r2SCAN meta-GGA predicts that YAgS2 (Fd-3m) has a magnetic moment of 0.00 μ_B/atom.